First-principles data

1. adsorbed BN on Mo(110): rev-vdW-DF2 shortest bond from adsorbate B to surface Mo 2.17 Å, shortest bond from adsorbate N to surface Mo 2.03 Å, B-N bond length within the adsorbate 1.38 Å